| compound | space group | system | functional | remark | result |
|---|---|---|---|---|---|
| ZB GaN containing 41.7% lutetium (cation basis) | - | stress-free, one quasi-random Ga28Lu20N48 cell | r2SCAN | not checked against measurements | total energy relative to the wurtzite structure 73.4 meV per formula unit |
| In-Ga-Zn oxide (amorphous, 4:1:1 metal atomic ratio) | - | In atom (bonded to 6 O at 2.11 to 2.29 Å), defect-free, quenched sample 2 | r2SCAN with semicore states | such values missed their lab check, which had only other elements; a learned potential made the glass | ¹¹⁵In C_Q -126 MHz |
| SiI2 adsorbate on Ni-terminated δ-Ni2Si(100) (lattice axes b < a < c) | - | - | optB88-vdW//rev-vdW-DF2 | the same calculation in rev-vdW-DF2 missed its lab check on binding energies; a bond is so stretched that an adsorbate may be little more than its pieces | harmonic free energy of adsorption at 10 Pa and 200 °C -2.14 eV; harmonic free energy of adsorption at 10 Pa and 300 °C -1.87 eV; harmonic free energy of adsorption at 10 Pa and 400 °C -1.61 eV |
| reactant complex of the gas-phase oxidative addition Ru(CH3)Cp(CO) + Si2H6 → Ru(SiH3)2(CH3)Cp(CO) | - | singlet | ωB97X-D3(BJ) | - | entropy relative to the separated reactants at 298 K and 1 bar -183.8 J/(mol K); length of the additional Ru-H bond between the two reactants 1.60 Å; MBO(Ru–H) for the additional bond between reactants 1 and 2 0.62; sum of Hirshfeld charges on the atoms of the first reactant 0.17 e |
| fluorinated α-Al2O3(0001), with 15.3 F per nm² | - | ligand transfer F* + AlCl(CH3)2 → Cl* + AlF(CH3)2, which hands Cl to a top Al atom (originally bonded to 3 O and 3 F; already with 1 Cl in place of as many F), 1.37 nm² cell | RPBE//r2SCAN+rVV10 | r2SCAN+rVV10 missed its lab check on barriers; a lower path may exist; a surface atom is also pulled from its site; the product has a lower form | largest cumulative energy rise from any state to a later one on the reaction and desorption pathway 2.05 eV |
| AlMeCl2 adsorbed on bare Mo(110) | - | coverage 0.89 per nm², reacted: split into AlCH3 (on Mo) and 2 × Cl (on Mo), 2 Al-Cl bonds opened | rev-vdW-DF2 | the same calculation in r2SCAN+rVV10 missed its lab check; counts from the monomer, though the vapour can be largely dimers; other products may be lower | E_ads for reactive adsorption from the gas phase (negative if exothermic) -3.46 eV |
| cobalt (Co) | P63/mmc, hexagonal | freestanding [2-1-10]-oriented nanowire, 0.46 nm in diameter,, 4 atoms per repeat, 300 K, current along the wire | PBEsol | not checked against measurements | conductance in the ballistic limit 4.36 G₀; G_ballistic/A 2.01 ×10¹⁵ S/m²; per-area ballistic conductance ratio (G/A)/(G/A)_bulk 1.80; CRTA conductivity divided by the bulk value at identical τ 1.83; relative contribution of the majority spin channel to the total ballistic conductance 34 % |
| one Pd atom on a free-standing 1H-WSe2 sheet missing one complete WSe_6 trigonal prism | - | at the transition state for passing through | r2SCAN+rVV10 | - | absolute out-of-plane displacement from the sheet mid-plane 0.34 Å; Bader charge of Pd -0.35 e; Hirshfeld spin moment of Pd 0.01 Bohr magnetons; net magnetic moment (spin) 0 Bohr magnetons; r_min(Pd–W) 2.73 Å; energy required to deform the sheet 0.26 eV |
| bare β-Si3N4 (0001) surface | - | surface Si atom (bonded to 3 N, and to Cl of the adsorbate; 0.2 Å below the adsorbate-free surface's top heavy atom) beside reacted AlMe2Cl (split into Al (on N), 2 × CH3 (on Si) and Cl (on Si)), coverage 0.67 per nm² | HSE06 ΔSCF on r2SCAN+rVV10 geometries | its lab check passed, but had no case like this; the surface is metastable, as it has a lower form; other products may be lower | EB(Si 2p3/2) (adsorbate-free surface E_vac = 0, calibrated to one experimental line) 107.86 eV; Si 2p3/2 relative binding energy (substrate line set to zero) 1.05 eV |
| tetragonal SnO2 (P42/mnm) doped with 8.6×10²⁰ cm⁻³ Hf (3.12% of the Sn sites) | - | periodic array of neutral dopants, at the undoped r2SCAN lattice, no spin-orbit coupling | LAK on r2SCAN geometries | the same calculation in HSE06 missed its lab check | calculated doping-induced change in the separation of the host-like conduction and valence band edges 0.111 eV |
| hexafluoroacetylacetone (enol) adsorbed on Si0.5Ge0.5(100), with OH on each dimer's Si and H on its Ge, on alternate sides of the row | - | coverage 0.82 per nm², intact | RPBE-D3//r2SCAN+rVV10 | not checked against measurements; one random arrangement of the alloy; at best metastable, as a reacted form is lower in r2SCAN+rVV10 | adsorption energy (negative if bound) -0.48 eV |
| bare Cu(111) surface | - | (cyclopentadienyl)tris(dimethylamido)hafnium adsorbed on a full inhibitor layer of methanesulfonic acid (bound by MeSO3H → CH3SO3* + ½ H2; 5.4 per nm²), less one molecule per cell,, 1.48 nm² cell, gas at 10 Pa | transition-state theory on rev-vdW-DF2//r2SCAN+rVV10 | not checked against measurements; the reference layer relaxed to a lower form; with estimated vibrations | log10 of the fractional coverage of physisorbed or chemisorbed intact molecules in equilibrium with the gas at 250 °C, not counting reactions -9.2 |